Simulation summary

PET-MAD-S 1.6 (machine-learned potential) run on Pd-Ag compound PdAg₂ in Immm, orthorhombic, (001) surface plane, 4.3-Å-thick slab finished: surface energy per unit area = 1.2 J m⁻²
DFT (r2SCAN) run on Cs₂FN (100) surface in Imm2, orthorhombic, 3.7-Å-thick slab (remark: doubtful: it includes the strain energy of another functional's geometry) finished: surface energy per unit area = 0.1 J m⁻²
DFT (PBE) run on BrMg₂P (112̄0) surface in R3m, rhombohedral, 16.9-Å-thick slab finished: surface energy per unit area = 0.3 J m⁻²
rev-vdW-DF2 run on ordered Ge₀.₅Si₀.₅O₂ (010) surface in Cmmm, orthorhombic, 9.3-Å-thick slab (remark: doubtful: it includes the strain energy of another functional's geometry) finished: surface energy per unit area = 1.4 J m⁻²
DFT (PBEsol) run on W₆C₅ (tungsten carbide) in C2/m, monoclinic, (010) surface plane, 4.6-Å-thick slab finished: surface energy per unit area = 3.1 J m⁻²
DFT (PBEsol) run on Ti-Co compound TiCo in Pm3̄m, cubic, (110) surface plane, 4.1-Å-thick slab (remark: doubtful) finished: surface energy per unit area = 2.0 J m⁻²
DFT-LDA run on As₄In₅N (112̄0) surface in R3m, rhombohedral, 4.2-Å-thick slab (remark: doubtful: it includes the strain energy of another functional's geometry) finished: surface energy per unit area = 0.4 J m⁻²
DFT (PBEsol) run on CaF2-type nickel disilicide (111) surface, 6.2-Å-thick slab finished: surface energy per unit area = 1.3 J m⁻²
PW91 run on potassium iodide (001) surface in Fm3̄m, cubic, 18.0-Å-thick slab (remark: doubtful: it includes the strain energy of another functional's geometry) finished: surface energy per unit area = 0.1 J m⁻² [measured: surface energy 0.139 J/m² ((001) face, extrapolated to 0 K, cleavage or contact angle)]
PET-OMat-S (machine-learned potential) run on Sc₃CoC₄ (scandium cobalt carbide) in Immm, orthorhombic, (100) surface plane, 8.4-Å-thick slab finished: surface energy per unit area = 1.7 J m⁻²
optB88-vdW run on ordered In₀.₅Ga₀.₅As₀.₅Sb₀.₅ (112̄0) surface in P3m1, trigonal, 10.7-Å-thick slab (remark: doubtful: it includes the strain energy of another functional's geometry) finished: surface energy per unit area = 0.5 J m⁻²
RPBE run on CSi₃ (112̄0) surface in P3m1, trigonal, 3.4-Å-thick slab (remark: doubtful: it includes the strain energy of another functional's geometry) finished: surface energy per unit area = 0.4 J m⁻²
DFT (PBE) run on Mo-Ru compound MoRu in P6̄m2, hexagonal, (112̄0) surface plane, 8.3-Å-thick slab finished: surface energy per unit area = 2.6 J m⁻²
MACE-MPA-0 (machine-learned potential) run on bismuth oxysulfide (101) surface in I4/mmm, tetragonal, 7.3-Å-thick slab finished: surface energy per unit area = 0.3 J m⁻²
DFT (r2SCAN) run on SnGeSb2Te5 in Cm, (010) surface, 9.2 Å film (remark: doubtful: it includes the strain energy of another functional's geometry) finished: surface energy per unit area = 0.2 J m⁻²
DFT-LDA run on bismuth oxyselenide (101) surface in I4/mmm, tetragonal, 11.1-Å-thick slab finished: surface energy per unit area = 0.6 J m⁻²
rev-vdW-DF2 run on PtSeTe in Cm, (010) surface, 5.9 Å film (remark: doubtful: it includes the strain energy of another functional's geometry) finished: surface energy per unit area = 0.9 J m⁻²
PET-OMat-S (machine-learned potential) run on rock-salt LuBi in Fm-3m, (001) surface, 18.4 Å film finished: surface energy per unit area = 0.4 J m⁻²
PET-OMAD-S (machine-learned potential) run on Zr-Li compound ZrLi in P4/nmm, tetragonal, (100) surface plane, 4.5-Å-thick slab finished: surface energy per unit area = 1.3 J m⁻²
DFT (PBEsol) run on AsCaSY (110) surface in P4/mmm, tetragonal, 8.5-Å-thick slab finished: surface energy per unit area = 0.7 J m⁻²
DFT-LDA run on SSeSn (110) surface in Imma, orthorhombic, 8.0-Å-thick slab (remark: doubtful: it includes the strain energy of another functional's geometry) finished: surface energy per unit area = 0.5 J m⁻²
WC run on hcp aluminum (0001) surface, 9.4-Å-thick slab finished: surface energy per unit area = 0.9 J m⁻² [measured: Al (phase not stated): mean surface energy 1.08 J/m² (at melting point)]
DFT (PBE) run on WC-type niobium nitride (112̄0) surface, 4.4-Å-thick slab (remark: doubtful: it includes the strain energy of another functional's geometry) finished: surface energy per unit area = 2.9 J m⁻²
DFT (PBE) run on SeSnTe (112̄0) surface in P3m1, trigonal, 8.3-Å-thick slab (remark: doubtful: it includes the strain energy of another functional's geometry) finished: surface energy per unit area = 0.3 J m⁻²